Simulation summary

amorphous InGaZnO4 (cooled at 3 K/ps), In atom (bonded to 6 O at 2.11 to 2.57 Å), defect-free, quenched sample 8 | r2SCAN with semicore states (remark: such values missed their lab check, which had only other elements; a learned potential made the glass) | ¹¹⁵In nuclear quadrupole coupling constant (C_Q): 221 MHz